Computed values

1. SrAu2Ga2Sn, (11-20) film, about 9 Å thick, with Cd for the outermost Au: HSE06 calculated band gap 0.00 eV
2. orthorhombic TaNiPt (Pmmn): r2SCAN calculated band gap 0.00 eV
3. Ca3Mg4Sc (P4/mmm), (110) surface, 5.3 Å film: HSE06 calculated band gap 0.00 eV
4. orthorhombic K2TlBr3 (Immm), (0 1 0) facet, thickness t = 9.8 Å: HSE06 calculated band gap 4.66 eV
5. rhombohedral BiInF6 (R-3): r2SCAN calculated band gap 4.69 eV
6. tetragonal ytterbium nickel borocarbide (I4/mmm), (1 0 0) facet, thickness t = 5.2 Å: MS0 (remark: 4f levels left out) calculated band gap 0.00 eV [measured: bulk YbNi2B2C (I4/mmm): band gap = 0 eV (a metal, no gap)]
7. rhombohedral Ag3Cu2Al2 (R3m), (11-20) facet, thickness t = 5.6 Å: LDA calculated band gap 0.00 eV
8. Zr3Zn4In2 (C2/m), (001) surface, 14.7 Å film: HSE06 calculated band gap 0.00 eV